Simulation summary

pristine Ta(110), Ge atom (in GeH; bonded to H, and to 4 Ta of the surface) of reacted GeH4 (split into GeH (on Ta) and 3 × H (on Ta)), adsorbate coverage of 0.81 per nm² by PBEsol ΔSCF on r2SCAN+rVV10 geometries (remark: not checked against measurements; a 3p hole stands in for the 3d one; other products may be lower) -> Ge 3d5/2 BE shift from Ge with 4 bonded H neighbors in GeH4 vapor (WF of the adsorbate-free surface added) -3.70 eV